First-principles data

* CdSnPSb in R3m, #160, fixed CdGePSb cell: PBEsol electronic density of states near the Fermi level (within about 0.2 eV) 0.395 states/eV per atom, average Fermi velocity 4.617 10⁵ m/s
* OsRuAs4 in P2/m, +1.5% uniaxial strain along [001]: PET-MAD-S 1.6 (machine-learned potential) (remark: without LO-TO splitting) highest phonon wavenumber at q = 0 (without LO–TO splitting) 309 cm⁻¹
* ordered Ga$_{0.5}$Al$_{0.5}$As$_{0.5}$Sb$_{0.5}$ in P3m1, #156, +3.6% strain along [1$\bar{1}$00], no Poisson relaxation: PBE (remark: without LO-TO splitting) highest phonon wavenumber at q = 0 (without LO–TO splitting) 333 cm⁻¹
* rock-salt AgBr in Fm$\bar{3}$m, #225: r²SCAN G$_{H}$ 10.01 GPa, modulus of elasticity (Hill average) 27.99 GPa, elastic stiffness c11 66.69 GPa, elastic stiffness c12 35.58 GPa, elastic stiffness c44 7.40 GPa; vs expt.: shear modulus 8.8 GPa, Young's modulus 24.7 GPa, C11 56.3 GPa (cubic, single crystal, 298 K), C12 33 GPa (rock-salt, single crystal, 300 K), C44 7.28 GPa (rock salt, single crystal)